Calculated properties

Within r²SCAN, the (11$\bar{2}$0) face of lithium beryllium antimonide LiBeSb in P6$_{3}$mc is found to have a surface energy of 0.70 J/m2. Ge13Se3 in Pmma (temperature: 300) was studied in r²SCAN, where its share of the heat-carrying phonons' scattering that is by four-phonon collisions at 300 K by the Boltzmann equation in r2SCAN equals 15.8 % and its free path beyond which half of the heat is carried at 300 K by the Boltzmann equation in r2SCAN equals 25.3 nm. Nb2MoO3 in P4/mmm was studied in Meep, on r2SCAN+U, where its wire-grid extinction ratio at 365 nm equals 21.2 dB and its wire-grid transmittance at 365 nm equals 65 %. Within anisotropic Eliashberg theory in r2SCAN, Zr6NbN7 in R-3 is found to have a superconducting temperature by anisotropic Eliashberg theory in r2SCAN of 16.6 K.